Simulation summary

When CsCuMo3O10 (cesium copper molybdenum oxide) (Pnma) is calculated with r2SCAN+U, the volume is 15 Å³ per atom.
When InTa3S6 (indium tantalum sulfide) (R32) is calculated with r2SCAN+rVV10, the bulk modulus is 38 GPa.
We ran r2SCAN on Mo6NdAs2S6 (R-3) and found that its bulk modulus is 82 GPa.
We ran r2SCAN on the (1 0 0) facet of barium tetrafluorobromate (BaBr2F8) (I-4) and found that its surface energy is 0.7 J/m².
When MnHfO3 (manganese hafnium oxide) (Ibca) is calculated with r2SCAN+U, the density is 7.53 g/cm³ and the energy above competing phases is 32 meV/atom.
When the (110) surface of SnGeSe4 (I-4) is calculated with r2SCAN+rVV10, the ionization potential is 5.8 eV.
When the (1 0 -1) facet of Li2HfTe3 (lithium hafnium telluride) (C2/m) is calculated with r2SCAN+rVV10, the surface energy is 0.4 J/m².
We ran r2SCAN on LaBiGa2O6 (lanthanum bismuth gallium oxide) (Cmc2_1) and found that its electronic permittivity by r2SCAN is 4.80.